DFT results

Within r²SCAN, BaAgAu2Si (P4/mmm) is found to have a mean Bader basin volume (Ba) of 26.7 Å³, a mean Bader basin volume (Ag) of 24.3 Å³, a mean Bader basin volume (Au) of 29.1 Å³ and a mean Bader basin volume (Si) of 12.8 Å³.